{"formula": "B1 carborundum", "xc": "vdW-DF-cx", "remark": "doubtful: it includes the strain energy of another functional's geometry", "energy per atom referenced to the R3m structure [meV per atom]": 660.5}